Computed values

## InAl4As3Sb2 (space group Imm2, #44)
PBEsol results
mean atomic volume: 26.4 Å3/atom

## Lu2S2Se (space group Immm)
PET-MAD-S 1.6 (machine-learned potential) results
mean atomic volume: 25.5 Å3/atom

## WZnAl2 (space group I-4m2, #119), -1% equibiaxial strain in (001)
PET-OMat-S (machine-learned potential) results
mean atomic volume: 14.6 Å3/atom

## PbSi4C (space group Imm2, #44), -2.4% uniaxial deformation along [010]
HISS results
mean atomic volume: 18.6 Å3/atom